First-principles data

DFT (PBEsol) predicts that a slab model of the (101) surface of Mn3N2 (manganese(II) nitride) (thickness of about 11 Å, with substitution of the outermost Mn by Fe) (remark: doubtful) has a density of states within about 0.2 eV of the Fermi level of 0.787 states/eV per atom, a spin polarisation near the Fermi level of 9.31 % and a largest spin moment on one atom of 2.169 μB.

HSE06 hybrid DFT gives GaCoRuZr(110) (space group F-43m, No. 216) (film thickness 10.8 Å) a density of states within about 0.2 eV of the Fermi level of 0.334 states/eV per atom.

r2SCAN meta-GGA predicts that CoRhCaP2 (space group I-4m2, No. 119) has a density of states within about 0.2 eV of the Fermi level of 0.448 states/eV per atom, a spin polarisation near the Fermi level of 25.18 % and a largest spin moment on one atom of 0.949 μB.

r2SCAN meta-GGA predicts that Pd5RuGeSi2(110) (space group Amm2, No. 38) (film thickness 3.5 Å) has a density of states within about 0.2 eV of the Fermi level of 0.422 states/eV per atom.